Within r2SCAN+rVV10, a neutral missing Br atom (VBr) (2-fold site) in monoclinic K2RuBr6 (space group C2/m, #12) (36-atom cell) is found to have a total spin moment per cell of 7 μ_B and a maximum spin magnetic moment on a single atom of 1.362 μ_B.